{"compound": "orthorhombic LaS2", "system": "(010) face, top layer S, then La", "method": "r²SCAN", "outward shift δz of outer S atoms with respect to mid-slab [angstrom]": 0.05}
{"compound": "MgNi6Si6", "space_group": "P6/mmm", "system": "(10-10) surface, ending in 2 Si over 4 Ni and, on the other side, ending in MgNi2Si2 over 2 Si", "method": "r²SCAN", "mean surface energy γ [J/m²]": 1.40, "average isotropic surface stress (positive = tensile) [N/m]": 2.6}
{"compound": "Pt4Zn3Al", "space_group": "I4/mmm", "system": "(101) surface, ending in half a plane of Zn over Pt and Al", "method": "r²SCAN", "work function φ [eV]": 4.71}
{"compound": "Cu2SiSeS2", "space_group": "Imm2", "system": "substitutional P impurity at the Si site", "method": "r2SCAN with HSE06 band edges", "charge-state transition level (+/0) referenced to the VBM [eV]": 0.50, "charge-state transition level (+/0) under the CBM [eV]": 0.77, "charge-state transition level (0/−) referenced to the VBM [eV]": 0.88, "charge-state transition level (0/−) under the CBM [eV]": 0.39}
{"compound": "SrCrO4", "space_group": "I4_1/a", "system": "substitutional As impurity at the Cr site", "method": "r2SCAN with HSE06 band edges", "charge-state transition level (0/−) referenced to the VBM [eV]": 1.66, "charge-state transition level (0/−) under the CBM [eV]": 2.19}
{"compound": "Sm4N2S3", "space_group": "C2/m", "system": "neutral vacant N site, N-rich", "method": "r²SCAN", "defect formation energy without geometry optimisation [eV]": 3.95}
{"compound": "AlCr2Se4", "space_group": "Fd-3m", "system": "(110) face, top layer AlCrSe2, then Se", "method": "r²SCAN", "work function φ [eV]": 4.58}
{"compound": "10H-SiC", "space_group": "P3m1", "system": "substitutional vanadium impurity at the Si site, site 1c at 2/3 1/3 0.7", "method": "r2SCAN with HSE06 band edges", "unpaired-spin count for q = +1": 0.00, "unpaired-spin count for q = 0": 1, "unpaired-spin count for q = -1": 2}
{"compound": "CaTi2O4", "space_group": "Cmcm", "system": "(130) face, top layer CaO, then 2 O", "method": "r2SCAN+U", "site-projected magnetic moment of the outermost Ti atoms [μB]": 0.64}
{"compound": "ordered GaAs0.75P0.25", "space_group": "P-43m", "system": "neutral vacant Ga site, Ga-rich", "method": "r²SCAN", "formation enthalpy [eV]": 3.90}
{"compound": "Ba2Cr3As2O2", "space_group": "I4/mmm", "system": "(100) face, top layer Ba2Cr3As2O2, then Ba2Cr3As2O2", "method": "r²SCAN", "surface energy [J/m²]": 1.07}
{"compound": "orthorhombic LaScO3", "system": "substitutional Mg impurity at the La site", "method": "r2SCAN with HSE06 band edges", "unpaired-spin count for q = +1": 0.00, "unpaired-spin count for q = 0": 1, "unpaired-spin count for q = -1": 0.00}